With r²SCAN, we obtain for La3Ir7Cu2 [R-3m] a maximum ρλ over the transport axes of 29.8 ×10⁻¹⁶ Ω m².
With r²SCAN, we obtain for SrPd2B2C [I4/mmm] a maximum ρλ over the transport axes of 26.7 ×10⁻¹⁶ Ω m².
With r²SCAN, we obtain for SrTiRh [P4/nmm] a maximum ρλ over the transport axes of 59.3 ×10⁻¹⁶ Ω m².
With r²SCAN+rVV10, we obtain for La8As3Te4S [R-3m] a maximum ρλ over the transport axes of 40.4 ×10⁻¹⁶ Ω m².
With r²SCAN, we obtain for LaPd4In6 [I-42m] a maximum ρλ over the transport axes of 37.7 ×10⁻¹⁶ Ω m².
With r²SCAN, we obtain for ScHfTi [Cmcm] a maximum ρλ over the transport axes of 24.6 ×10⁻¹⁶ Ω m².
Calculations on Fe4Co3 [I4/mmm] with r²SCAN yield a maximum ρλ over the transport axes of 12.6 ×10⁻¹⁶ Ω m² and a current spin polarisation P of 83 %.
Calculations on Tc3Ir [P6_3/mmc] with r²SCAN yield a maximum ρλ over the transport axes of 8.43 ×10⁻¹⁶ Ω m².